At the ωB97X-D3(BJ) level, the encounter complex of W(CO)5 and H2S en route to the oxidative-addition product WH(SH)(CO)5 in the gas phase (singlet) shows a S-H distance (bond that the reaction breaks) of 1.34 Å, a S-H Mayer bond order (bond that the reaction breaks) of 0.95, a W-S distance (bond that the reaction forms) of 2.55 Å, a W-S Mayer bond order (bond that the reaction forms) of 0.56, a W-H distance (bond that the reaction forms) of 3.21 Å and a W-H Mayer bond order (bond that the reaction forms) of 0.00.